Compound  Space group  Method  Maximum thickness-shear electromechanical coupling coefficient k² [%]  Maximum effective transverse piezoelectric stress constant of a clamped thin film [C m⁻²]  Maximum thin-film energy harvesting figure of merit [GPa]
Mg2ZnP2  P3m1, #156  DFT-r2SCAN  12.1  1.29  6.1
K2Se2  P-62m  r2SCAN+rVV10 and r2SCAN  0.3  0.05  0.05
Ba2Ag2TeSeF2  P4mm, #99  DFT-r2SCAN  0.0  0.06  0.03
LiSr4Si4N8F  P4nc, #104  DFT-r2SCAN  0.1  0.05  0.02
FeSi4P4  P1, #1  DFT-r2SCAN  0.3  0.21  0.2
zinc telluride  P6422, #181  r2SCAN+rVV10 and r2SCAN  1.3  0.50  1.9
KNiP3O9  R3  r2SCAN+U and HSE06  0.6  0.12  0.37
cubic aluminum nitride  F-43m, #216  DFT-r2SCAN  1.8  0.51  3.6
SrCaAl2Si2N6  P1  DFT-r2SCAN  4.5  0.85  7.2
ZnBe3Te4  P-43m  DFT-r2SCAN  1.0  0.19  0.5
Hf2TiPt4Sb4  I-42m, #121  DFT-r2SCAN  0.1  0.09  0.04
Pb2(BO3)Br  P321, #150  DFT-r2SCAN  0.4  0.15  0.2
ordered MgSe0.75S0.25  Pmn21, #31  r2SCAN+rVV10 and r2SCAN  7.8  0.48  3.5
ZrTi2O6  Cm, #8  DFT-r2SCAN  33.4  3.69  31.8